DFT results

Formula	System	Method	Remark	log10 r (r in s⁻¹ per free site) from the gas phase at 1 Torr, 25 °C	log10 r (r in s⁻¹ per free site) from the gas phase at 1 Torr, 250 °C	log10 r (r in s⁻¹ per free site) from the gas phase at 1 Torr, 600 °C	log10 of the rate constant (s⁻¹) from the adsorbed state at 25 °C
α-cristobalite SiO2(101) with 2.4 OSiMe3 and 2.4 OH per nm²	etch step (*O)Si(CH3)3 + FNO(g) → (*O)SiF(CH3)2 + CH3(NO)(g) (FNO replacing CH3), 1.63 nm² cell	transition-state theory on rev-vdW-DF2//r²SCAN+rVV10	r2SCAN+rVV10 missed its lab check on barriers; a lower path may exist	-19.2	-10.8	-6.1	-10.4